## vacancy of O at the head-to-tail 90° domain wall on (011) in polar orthorhombic (Pca21) Hf0.5Zr0.5O2, a twin that exchanges b and c, by the operation (a,c,b), cations ordered in planes that alternate along a, charge 0, defect at (0.25, 0.75, 0.75) of the non-polar parent's cell, 3-fold O site, one defect per 75 Å² of wall, wall moving with oxygen staying in its cation tetrahedron
r²SCAN+rVV10 results
remark: not checked against measurements; the wall slides freely from some places
highest overall climb for the wall to pass the defect (easier direction): 0.324 eV
highest overall climb for the wall to pass the defect (harder direction): 0.324 eV

## V_O point defect at the 180° DW on (010) in o-HfO$_{2}$ (Pca2_1), with the tetragonal pattern kept and the polar layers in register, at -2% biaxial strain across the polar axis, charge +2, defect at (0.25, 0.75, 0.25) of the non-polar parent's cell, 3-fold O site, one defect per 52 Å² of wall, wall moving with oxygen staying in its cation tetrahedron
HSE06 on r²SCAN+rVV10 geometries results
remark: not checked against measurements; the periodic cell distorts the wall's potential step; the wall slides freely from some places; uncorrected for its images' field, which can attract the wall
highest overall climb for the wall to pass the defect (easier direction): 0.852 eV
highest overall climb for the wall to pass the defect (harder direction): 0.893 eV